Simulation summary

| crystal | symmetry | case | functional | result |
|---|---|---|---|---|
| gallium aluminum arsenide (GaAl2As3) | Pmn21, orthorhombic | (100) surface, 6.0 Å slab | optB86b-vdW | CBM depth below vacuum 5.04 eV |
| strontium titanium cobalt oxide (Sr4TiCoO8) | Cmmm, orthorhombic | substitutional N on the O site (next to 1 Co), substituted fraction x = 1/16 | DFT-HSE06 | substitutional energy 4.37 eV |
| Y4SiGeS2 | I-4m2 | (100) surface, 5.6 Å film | DFT-PBEsol | vacuum work function 3.57 eV |
| lanthanum rhodium silicide (LaRhSi) | P213, cubic | - | r²SCAN+D3(BJ)+SOC | enthalpy of formation -1.05 eV atom⁻¹ |